Task: estimate the scalar-relativistic r2SCAN result for an isolated pair of neutral Al and Cl atoms (lowest electronic state found, spin-unrestricted).
Answer: net number of unpaired spins (1.5 Å apart) 0.00, net number of unpaired spins (1.6 Å apart) 0.00 and net number of unpaired spins (1.8 Å apart) 0.00

Q: What does scalar-relativistic r2SCAN give for a free pair of neutral copper and platinum atoms (lowest-lying state found, unrestricted orbitals)?
A: The net number of unpaired spins (1.4 Å apart) is 1, the net number of unpaired spins (1.5 Å apart) is 1, the net number of unpaired spins (1.6 Å apart) is 1, the net number of unpaired spins (1.8 Å apart) is 1, the net number of unpaired spins (2 Å apart) is 1 and the net number of unpaired spins (2.2 Å apart) is 1.

Q: What does scalar-relativistic CCSD(T) give for the isolated neutral N–N diatomic system (lowest-lying state found, unrestricted orbitals) (remark: less sure, as one determinant describes the pair poorly; unlike r2SCAN's)?
A: The net number of unpaired spins (0.3 Å apart) is 0.00.

Q: What does scalar-relativistic PBE0 give for a free pair of neutral gallium and hafnium atoms (lowest-lying state found, unrestricted orbitals) (remark: unlike r2SCAN's)?
A: The net number of unpaired spins (2.2 Å apart) is 3.